Simulation summary

Q: What does MS2 give for Ti2NiPtGe2 in P-4m2, tetragonal (remark: doubtful: it includes the strain energy of another functional's geometry)?
A: The ΔE_mix vs. F-43m TiPtGe and F-43m TiNiGe is 22.04 meV/atom.

Q: What does DFT-HSE06 give for Ti4Ni3PtGe4 in P-43m, cubic (remark: doubtful: it includes the strain energy of another functional's geometry)?
A: The ΔE_mix vs. F-43m TiPtGe and F-43m TiNiGe is 20.55 meV/atom.